First-principles data

At the vdW-DF3-opt2 level, La2SSeH2 (P-3m1) shows a bulk elastic modulus of 79 GPa.
At the PET-OMat-S+D3(BJ) (machine-learned potential) level, Cd3Be2S4Te (R3m, #160) shows a bulk elastic modulus of 62 GPa.
At the PET-OMAD-S (machine-learned potential) level, Cd5In2S8 (I-4m2) shows a bulk elastic modulus of 44 GPa.
At the PBEsol level, MgScAgNi (F-43m, #216) shows a bulk elastic modulus of 95 GPa.